DFT results

## bcc Mo Σ11 (113)[1-10] symmetric tilt grain boundary containing Ni, substituting on the most compressed Mo site, one solute atom per 0.99 nm²
r2SCAN results
remark: this method missed its lab check
segregation energy from substitutional solution in bulk molybdenum (negative when the solute is bound): -1.53 eV